Computed values

- gas-phase reaction AlCl2(NEt2) → AlCl2(NHEt) + C2H4: ωB97M(2)//PBE0-D3(BJ) (remark: not checked against measurements) reaction enthalpy at 298 K 74.6 kJ mol⁻¹
- the gas-phase ligand exchange Nb(CH3)3Cl2 + AlH3 → NbH(CH3)2Cl2 + AlH2(CH3): PW6B95-D3(BJ)//ωB97X-D3(BJ) (remark: not checked against measurements) enthalpy of reaction at 298 K -12.2 kJ mol⁻¹
- gas-phase conversion of ScBr3 to ScBr2Cl via protonolysis by HCl with release of HBr: r2SCAN-D4//ωB97X-D3(BJ) (remark: the same calculation in ωB97M-V missed its lab check on transition metals' reaction enthalpies) enthalpy of reaction at 298 K 0.3 kJ mol⁻¹
- the gas-phase ligand exchange TaBr5 + BH3 → TaHBr4 + BH2Br: r2SCAN-D4//ωB97X-D3(BJ) (remark: not checked against measurements) enthalpy of reaction at 298 K 25.5 kJ mol⁻¹
- gas-phase reaction Al(CH3)2I → Al(CH3)I + CH3: rev-vdW-DF2//PBE0-D3(BJ) (remark: not checked against measurements) reaction enthalpy at 298 K 320.8 kJ mol⁻¹
- the gas-phase reaction SiH3(NEt2) + NH3 → SiH2(NH2)(NEt2) + H2: ωB97M-V//PBE0-D3(BJ) reaction enthalpy at 298 K -55.9 kJ mol⁻¹, reaction free energy at 298 K and 1 bar -46 kJ mol⁻¹, reaction free energy at 500 K and 1 bar -40 kJ mol⁻¹, reaction free energy at 700 K and 1 bar -35 kJ mol⁻¹
- the gas-phase reaction VEt4 + H2O → VEt3(OH) + C2H6: r2SCAN-D4//PBE0-D3(BJ) (remark: not checked against measurements) reaction enthalpy at 298 K -160.6 kJ mol⁻¹
- the gas-phase abstraction TaBr5 + CH3 → TaBr4 + CH3Br: ωB97M-V//ωB97X-D3(BJ) (remark: this method missed its lab check on transition metals' reaction enthalpies; strong spin-orbit coupling is left out) enthalpy of reaction at 298 K -40.5 kJ mol⁻¹, reaction Gibbs energy ΔrG at 100 °C and 1 bar -48.2 kJ mol⁻¹, reaction Gibbs energy ΔrG at 200 °C and 1 bar -49.6 kJ mol⁻¹, reaction Gibbs energy ΔrG at 300 °C and 1 bar -50.6 kJ mol⁻¹, reaction Gibbs energy ΔrG at 400 °C and 1 bar -51.5 kJ mol⁻¹
- gas-phase reaction Y(MeCp)3 + NH3 → Y(MeCp)2(NH2) + MeCpH: r2SCAN-D4//PBE0-D3(BJ) (remark: not checked against measurements) reaction enthalpy at 298 K 74.7 kJ mol⁻¹
- gas-phase reaction CH3CHNC(CH3)NC(CH2)CH3 → CH3CHNC(CH3)NH + CH2CCH2: CCSD(T)//PBE0-D3(BJ) (remark: not checked against measurements) reaction enthalpy at 298 K 136.7 kJ mol⁻¹
- gas-phase reaction Sn(tBu)(NMe2)3 + H2O → Sn(tBu)(NMe2)2(OH) + HNMe2: ωB97M-V//PBE0-D3(BJ) (remark: not checked against measurements) reaction enthalpy at 298 K -31.1 kJ mol⁻¹, reaction free energy at 298 K and 1 bar -42 kJ mol⁻¹, reaction free energy at 500 K and 1 bar -50 kJ mol⁻¹, reaction free energy at 700 K and 1 bar -58 kJ mol⁻¹
- the gas-phase abstraction Ru(cymene)(tmm) + H → Ru(cyclo[C(C(CH3)2)CHCHC(CH3)CHCH])(tmm) + H2, cymene: p-cymene, tmm: trimethylenemethane: PBE0-D3(BJ)//ωB97X-D3(BJ) (remark: the same calculation in ωB97M-V missed its lab check on transition metals' reaction enthalpies) enthalpy of reaction at 298 K -68.3 kJ mol⁻¹
- gas-phase reaction InH2(NEt2) → InH + HNEt2: CCSD(T)//PBE0-D3(BJ) (remark: not checked against measurements) reaction enthalpy at 298 K 12.9 kJ mol⁻¹
- gas-phase reaction HfCp(OiPr)3 → HfCpH(OiPr)2 + Me2CO: PBE0-D3(BJ) (remark: not checked against measurements) reaction enthalpy at 298 K 201.5 kJ mol⁻¹, ΔrS(298 K, 1 bar) 180 J/(mol K)
- gas-phase reaction SiH(NMe2)3 + H2O → SiH(NMe2)2(OH) + HNMe2: r2SCAN-D4//PBE0-D3(BJ) (remark: not checked against measurements) reaction enthalpy at 298 K -44.6 kJ mol⁻¹
- gas-phase reaction SiCl3(CH2CH2CH3) + SiH3OH → SiCl2(OSiH3)(CH2CH2CH3) + HCl, second reactant: a molecular model of a lone silanol, in its smallest model; surface modeled: silica: PBE0-D3(BJ)//ωB97X-D3(BJ) (remark: not checked against measurements) enthalpy of reaction at 298 K -29.6 kJ mol⁻¹
- gas-phase reaction Al(N(CH3)2)Cl2 → Al(CH3NCH2)Cl2 + H: rev-vdW-DF2//PBE0-D3(BJ) (remark: not checked against measurements) reaction enthalpy at 298 K 375.1 kJ mol⁻¹
- gas-phase ligand exchange Al(CH3CH(CH3)O)(CH3)2 + Si2H6 → AlH(CH3)2 + CH3CH(CH3)OSiH2SiH3: ωB97M-V//ωB97X-D3(BJ) (remark: not checked against measurements) enthalpy of reaction at 298 K 61.8 kJ mol⁻¹, reaction Gibbs energy ΔrG at 100 °C and 1 bar 60.7 kJ mol⁻¹, reaction Gibbs energy ΔrG at 200 °C and 1 bar 60.3 kJ mol⁻¹, reaction Gibbs energy ΔrG at 300 °C and 1 bar 59.8 kJ mol⁻¹, reaction Gibbs energy ΔrG at 400 °C and 1 bar 59.3 kJ mol⁻¹
- gas-phase reaction Se(NHtBu)2 → Se(NH2)(NHtBu) + Me2C=CH2: PBE0-D3(BJ) (remark: not checked against measurements) reaction enthalpy at 298 K 78.5 kJ mol⁻¹, ΔrS(298 K, 1 bar) 198 J/(mol K)
- formation of MoO(BCl2O)ClF2 from MoO2F2 and BCl3 via gas-phase addition: r2SCAN-D4//ωB97X-D3(BJ) (remark: not checked against measurements) enthalpy of reaction at 298 K -90.0 kJ mol⁻¹
- the gas-phase reaction Al(C2H5)2(dmap) → AlH(C2H5)(dmap) + C2H4, dmap: 1-dimethylamino-2-propoxide: ωB97M(2)//PBE0-D3(BJ) (remark: the same calculation in ωB97M-V missed its lab check) reaction enthalpy at 298 K 118.3 kJ mol⁻¹
- gas-phase reaction Ni(EtCp)2 → Ni(EtCp) + EtCp: ωB97M(2)//PBE0-D3(BJ) (remark: not checked against measurements) reaction enthalpy at 298 K 369.3 kJ mol⁻¹
- gas-phase reaction ZnH(NEtMe) → ZnH(NHMe) + C2H4: ωB97M(2)//PBE0-D3(BJ) (remark: not checked against measurements) reaction enthalpy at 298 K 85.8 kJ mol⁻¹
- gas-phase reaction IrCl(PF3)2 + NH3 → Ir(NH2)(PF3)2 + HCl: PBE0-D3(BJ) (remark: not checked against measurements) reaction enthalpy at 298 K 54.9 kJ mol⁻¹, ΔrS(298 K, 1 bar) -9 J/(mol K)